HfTiO4 (P2/c), +0.5% uniaxial strain along [001] / DFT (PBE) (remark: doubtful: the differences between the cells may be largely numerical noise or rounding) / electron effective mass 3.31 electron masses
trigonal Al4 B1 N6 Y1 (#156), external pressure of 12 GPa / revPBE / electron effective mass 1.69 electron masses
monoclinic Ge2 O6 Ti1 (#5) / DFT (PBE) / electron effective mass 1.60 electron masses
tetragonal Hf1 O4 Sn1 (#115) / revPBE / calculated smallest direct gap 1.972 eV